Simulation summary

The (010) surface plane of orthorhombic MnBiSe2Br in Pnma, #62 (thickness t = 8.0 Å) was studied in HSEsol (remark: not the ground state), where its net magnetization equals 1.00 μB per atom.
A sheet of monoclinic Co2TeO3Cl2 in P21/m, #11 (2L) was studied in r²SCAN, where its net magnetization equals 0.75 μB per atom.
Within optPBE-vdW, monoclinic Fe3Co2Ni3B4 in Cm, #8 is found to have a net magnetization of 0.61 μB per atom.
Within PBEsol, the (010) surface of SrAgVTe3 in P21/m (8.4 Å film) is found to have a net magnetization of 0.33 μB per atom.
L12 CoNi3 in Pm-3m, #221 was studied in r²SCAN, where its net magnetization equals 1.04 μB per atom. Experimentally, CoNi3 (Fm-3m) has a saturation moment per atom of 0.9 μB (extrapolated to 0 K and infinite field, magnetic induction).
The (100) surface plane of tetragonal FeCoPd2 in I4/mmm, #139 (thickness t = 3.7 Å) was studied in r²SCAN, where its net magnetization equals 1.53 μB per atom.
Within r²SCAN, a (110) film of Ir5CoAl4 (ca. 8 Å thick, outermost cobalt exchanged for rhodium) is found to have a net magnetization of 0.18 μB per atom.
The (100) surface of Sr2CoWO6 in I4/m (5.5 Å film) was studied in HISS (remark: not the ground state), where its net magnetization equals 0.30 μB per atom.
The (10-10) surface plane of rhombohedral AgCuF6 in R-3, #148 (thickness t = 4.5 Å) was studied in vdW-DF-C09, where its net magnetization equals 0.00 μB per atom.
Within PBEsol, the (110) surface of Heusler MnFe2Al in Fm-3m (4.0 Å film) (remark: not the ground state) is found to have a net magnetization of 0.74 μB per atom.
L21 DyAu2In was studied in PBEsol, where its net magnetization equals 1.18 μB per atom.
The (001) surface plane of scheelite gadolinium orthovanadate (thickness t = 5.6 Å) was studied in PBEsol+SOC, where its net magnetization equals 1.16 μB per atom.